Q: What does PBEsol give for Mo₂V (Cmcm)?
A: The average DOS within approximately ±0.2 eV of the Fermi level is 0.537 states/eV per atom, the G_VRH is 103.9 GPa, the aggregate Young's modulus Y (VRH) is 274.4 GPa, the isotropic Poisson ratio (VRH) is 0.321, the polycrystalline P-wave velocity is 6.509 km s⁻¹ and the transverse acoustic velocity v_T in polycrystalline form is 3.344 km s⁻¹.

Task: estimate the r2SCAN result for a (100)-oriented surface of F₈NiPd₂ (C2/m) (13.4 Å film) (remark: not the ground state).
Answer: average DOS within approximately ±0.2 eV of the Fermi level 0.243 states/eV per atom, DOS spin polarization near E_F 5.82 % and highest spin magnetic moment among all atomic sites 1.684 μ_B

Q: What does r2SCAN give for the (001) surface of Ni2SeTe2 (P-1) (19.9 Å film)?
A: The average DOS within approximately ±0.2 eV of the Fermi level is 0.649 states/eV per atom.

Task: estimate the r2SCAN+rVV10 result for a (0001)-oriented surface of AgPt₈ (P3̄1m) (13.6 Å film) (remark: doubtful).
Answer: average DOS within approximately ±0.2 eV of the Fermi level 1.498 states/eV per atom

Task: estimate the PBEsol result for the (10-10) surface of Hf4In2BN (P-3m1) (11.5 Å film).
Answer: average DOS within approximately ±0.2 eV of the Fermi level 0.615 states/eV per atom

Q: What does PBEsol give for Al₅BaSc₄ (P4/mmm)?
A: The average DOS within approximately ±0.2 eV of the Fermi level is 0.545 states/eV per atom, the G_VRH is 26.28 GPa, the aggregate Young's modulus Y (VRH) is 69.28 GPa, the elastic constant C11 is 65.51 GPa, the elastic constant C12 is 61.95 GPa and the elastic constant C13 is 57.28 GPa.

Q: What does WC give for a (010) thin film of BPt₂ (about 8 Å thick) (remark: doubtful)?
A: The average DOS within approximately ±0.2 eV of the Fermi level is 0.323 states/eV per atom.

Task: estimate the r2SCAN result for a (101)-oriented surface of Bi₂IrSc₄ (I4/mcm) (12.3 Å film).
Answer: average DOS within approximately ±0.2 eV of the Fermi level 0.622 states/eV per atom

Q: What does r2SCAN give for Ga₂In₂La₃ (C2/m)?
A: The average DOS within approximately ±0.2 eV of the Fermi level is 0.723 states/eV per atom.

Q: What does HSE06 give for a (112̄0)-oriented surface of CoPt₂Rh (R3̄m) (8.1 Å film)?
A: The average DOS within approximately ±0.2 eV of the Fermi level is 0.398 states/eV per atom, the DOS spin polarization near E_F is -46.22 % and the highest spin magnetic moment among all atomic sites is 2.438 μ_B.

Q: What does rVV10 give for AgAuInPd (I4̄m2)?
A: The average DOS within approximately ±0.2 eV of the Fermi level is 0.382 states/eV per atom and the Fermi velocity averaged over the Fermi surface is 9.553 10⁵ m/s.

Task: estimate the r2SCAN+SOC result for a (0001)-oriented surface of AuPt₂Te₃ (P3̄m1) (15.3 Å film).
Answer: average DOS within approximately ±0.2 eV of the Fermi level 0.322 states/eV per atom

Q: What does PBEsol give for a (101) thin film of Cu₄Ni₂Y (about 8 Å thick (on the ordered crystal's own axes), with Ag for the outermost Cu)?
A: The average DOS within approximately ±0.2 eV of the Fermi level is 0.613 states/eV per atom.

Q: What does MS0 give for a (110)-oriented surface of CsCl-type AgLa (Pm3̄m) (13.3 Å film)?
A: The average DOS within approximately ±0.2 eV of the Fermi level is 0.889 states/eV per atom.

Q: What does PBEsol give for Nb₂NiS₄Se₂ (C2/m)?
A: The average DOS within approximately ±0.2 eV of the Fermi level is 0.195 states/eV per atom.

Q: What does PBEsol give for Ir₃Zn₇ (C2/m)?
A: The average DOS within approximately ±0.2 eV of the Fermi level is 0.284 states/eV per atom.

Task: estimate the r2SCAN result for a (110)-oriented surface of half-Heusler AuSnTm (4.7 Å film).
Answer: average DOS within approximately ±0.2 eV of the Fermi level 1.410 states/eV per atom, DOS spin polarization near E_F -63.52 % and highest spin magnetic moment among all atomic sites 1.514 μ_B

Q: What does PBEsol give for a (010)-oriented surface of AgLa₂Mg₄Pt (Amm2) (6.6 Å film)?
A: The average DOS within approximately ±0.2 eV of the Fermi level is 0.730 states/eV per atom.

Q: What does HISS+SOC give for a (100)-oriented surface of HfSnZr (Pnma) (11.7 Å film)?
A: The average DOS within approximately ±0.2 eV of the Fermi level is 0.715 states/eV per atom.

Q: What does PBEsol give for a (101̄0)-oriented surface of AuCuO₂ (P6₃/mmc) (7.7 Å film)?
A: The average DOS within approximately ±0.2 eV of the Fermi level is 0.597 states/eV per atom and the highest spin magnetic moment among all atomic sites is 0.000 μ_B.

Q: What does HSE06 give for a (001)-oriented surface of Mo₃W₄ (C2/m) (5.2 Å film)?
A: The average DOS within approximately ±0.2 eV of the Fermi level is 0.952 states/eV per atom.

Q: What does r2SCAN give for a (100)-oriented surface of Al₂FeMn (I4̄m2) (5.4 Å film)?
A: The average DOS within approximately ±0.2 eV of the Fermi level is 0.478 states/eV per atom, the DOS spin polarization near E_F is -7.50 % and the highest spin magnetic moment among all atomic sites is 3.716 μ_B.

Q: What does HSE12 give for a (110)-oriented surface of MoNbV₂ (P4/mmm) (4.3 Å film)?
A: The average DOS within approximately ±0.2 eV of the Fermi level is 1.012 states/eV per atom.

Q: What does HSE12s give for AlInMg (P4/nmm)?
A: The average DOS within approximately ±0.2 eV of the Fermi level is 0.454 states/eV per atom.

Task: estimate the HSEsol result for a (100)-oriented surface of AgPt₂Zn₂ (P4/mbm) (11.0 Å film).
Answer: average DOS within approximately ±0.2 eV of the Fermi level 0.208 states/eV per atom

Task: estimate the HISS result for Pd₂Se₆Te (P3̄1m).
Answer: average DOS within approximately ±0.2 eV of the Fermi level 0.358 states/eV per atom

Task: estimate the HSE06 result for a (112̄0)-oriented surface of Cd₂Th (P6/mmm) (12.5 Å film) (remark: doubtful).
Answer: average DOS within approximately ±0.2 eV of the Fermi level 0.729 states/eV per atom

Q: What does r2SCAN give for a (100)-oriented surface of Al₃Pt₄Zn (I4/mmm) (10.0 Å film) (remark: doubtful)?
A: The average DOS within approximately ±0.2 eV of the Fermi level is 0.343 states/eV per atom.

Task: estimate the r2SCAN result for a (112̄0)-oriented surface of BiC₂Sc₄Zn (P6̄m2) (8.4 Å film).
Answer: average DOS within approximately ±0.2 eV of the Fermi level 0.626 states/eV per atom

Task: estimate the PBEsol result for Co₃Ti (I4/mmm).
Answer: average DOS within approximately ±0.2 eV of the Fermi level 1.283 states/eV per atom, Fermi velocity averaged over the Fermi surface 2.210 10⁵ m/s, DOS spin polarization near E_F -59.16 % and highest spin magnetic moment among all atomic sites 1.187 μ_B

Task: estimate the PBEsol result for a (112̄0)-oriented surface of CuGa₄Ir₂Sr (R3̄m) (8.5 Å film) (remark: doubtful).
Answer: average DOS within approximately ±0.2 eV of the Fermi level 0.394 states/eV per atom

Q: What does HSE12s give for a (110) thin film of BiTaTi₂ (about 12 Å thick, with P for the outermost Bi)?
A: The average DOS within approximately ±0.2 eV of the Fermi level is 0.640 states/eV per atom.